SnSiS2Se2, two-dimensional crystal by r2SCAN -> electron effective mass 0.21 electron masses
ScInGaAlSe6 [R3] by PBEsol -> electron effective mass 0.09 electron masses
ordered In0.5Ga0.5Se [R3m] by r2SCAN -> electron effective mass 0.11 electron masses
LaSi2TaO8 [I-4m2] by PBE (remark: doubtful) -> electron effective mass 2.38 electron masses